orthorhombic TiHfLaKO₆ in Pmm2 (-1.2% biaxial strain in the (100) plane) was studied in DFT (PBEsol), where its calculated E_g equals 2.11 eV.
Within DFT (r2SCAN), a freestanding sheet of Ga₂In₂Se₃Te (+1.5% biaxial strain in its plane) is found to have a calculated E_g of 1.54 eV.
Within DFT (PBEsol), a freestanding sheet of Ga₂TeSe (-1% uniaxial strain in its plane, at right angles to a shortest lattice vector) is found to have a calculated E_g of 1.20 eV.
Within DFT (PBE), CdSiO2 in P-6m2 is found to have a calculated E_g of 0.00 eV.
Within GFN1-xTB (tight binding), GeSi4C5 in I-4m2 (+2.4% biaxial strain in the (001) plane) is found to have a calculated E_g of 2.11 eV.
Within DFT (PBEsol), vacancy-ordered double perovskite SnCs₂Cl₆ (-3% biaxial strain in the (001) plane, other dimensions held) is found to have a calculated E_g of 2.39 eV. Experimentally, unstrained SnCs2Cl6 (vacancy-ordered double perovskite, Fm-3m) has a band gap of 3.9 eV.
monoclinic NiCo₂Ru₂Si₁₀ in Cm was studied in DFT (PBEsol), where its calculated E_g equals 0.00 eV.
1T-SnS₂ (+1% biaxial strain in the (0001) plane) was studied in GW (G₀W₀@PBE), where its calculated E_g equals 1.93 eV. When unstrained SnS2 (CdI2 type, P-3m1) is measured, the band gap is 2.22 eV (single crystal, 300 K, indirect, allowed transitions, optical absorption).
Within hybrid DFT (HSE06), monoclinic Al₆Te₇ in P2₁/m (on the lattice of Al6Se7) is found to have a calculated E_g of 0.00 eV.
Mo4SSe7 in Pm (-1.2% uniaxial strain along [100]) was studied in rVV10, where its calculated E_g equals 0.68 eV.
Within DFT (LDA), rhombohedral PbGa₂CaO₆ in R3̄ (at 3 GPa) is found to have a calculated E_g of 2.29 eV.
C15 Pd₂Sr in Fd3̄m (on the lattice of SrRh2) was studied in DFT (r2SCAN), where its calculated E_g equals 0.00 eV.
Within DFT (PBEsol), trigonal PbLi₂SiO₄ in P3₁21 is found to have a calculated E_g of 2.98 eV.
Within DFT (PBEsol), VNbAl6 in C2/m (at 8 GPa) is found to have a calculated E_g of 0.00 eV.
Within SCAN, δ-WN in P-6m2 is found to have a calculated E_g of 0.00 eV.
Within HSE06@PBE, monoclinic ZrHfO₄ in P2₁/m is found to have a calculated E_g of 6.27 eV.
Within HSE06@PBE, cubic ZnCd₃Te₄ in P4̄3m is found to have a calculated E_g of 1.60 eV.
cubic perovskite AlYO₃ (at 10 GPa) was studied in rSCAN, where its calculated E_g equals 3.45 eV.
Within HSE06@PBE, triclinic Ge₂HfSiN₄O₂ in P1 is found to have a calculated E_g of 4.26 eV.
A sheet of TaIrTe4 (+0.5% biaxial strain in its plane) was studied in DFT (PBEsol) (remark: doubtful: so small a gap may close between the k-points), where its calculated E_g equals 0.07 eV.
Ba4OBr6 in P63mc was studied in B3LYP, where its calculated E_g equals 5.83 eV.
Within DFT (PBE), tetragonal Ti₂BaSrO₆ in P4/mmm (on the lattice of SrBaHf2O6) is found to have a calculated E_g of 1.45 eV. As measured, Ba0.5Sr0.5TiO3 (alloy, Pm-3m) has an optical gap of 3.05 eV (film, spin-coated at 5500 rpm on Si, annealed at 850 C, Tauc plot from reflectance).
A freestanding sheet of Ga₂SeS was studied in HSE06@PBE, where its calculated E_g equals 3.17 eV.
Within DFT (PBEsol), rhombohedral InScO₃ in R3c (at 3 GPa) is found to have a calculated E_g of 2.91 eV.
Within DFT (PBEsol), Cd in P6/mmm is found to have a calculated E_g of 0.00 eV. Experiment gives Cd (phase not stated) a band gap of 0 eV (metallic, no gap).
trigonal Zr₃Si₅C₈ in P3m1 (+1% uniaxial strain along [0001]) was studied in RPBE, where its calculated E_g equals 0.83 eV.
Within DFT (PBEsol), hexagonal Pt₂Si in P6₃/mmc (at 12 GPa) is found to have a calculated E_g of 0.00 eV.
Within PBEsol0, trigonal SiO₂ in P3₁21 (at 5 GPa) is found to have a calculated E_g of 8.41 eV. Experiment gives SiO2 (quartz, P3121) at ambient pressure a band gap of 9.0 eV (approximate).
Within DFT (PBEsol), cubic CoVSi in F4̄3m (-3% biaxial strain in the (001) plane) is found to have a calculated E_g of 0.36 eV.
orthorhombic Mo₂WTaSe₈ in Pmm2 (+2.25% shear strain between [100] and [001]) was studied in GFN1-xTB (tight binding), where its calculated E_g equals 0.00 eV.
orthorhombic MoW in Cmme (at 6 GPa) was studied in DFT (LDA), where its calculated E_g equals 0.00 eV.
monoclinic MoHfGaAlO₈ in Cm was studied in GLLB-SC, where its calculated E_g equals 3.29 eV.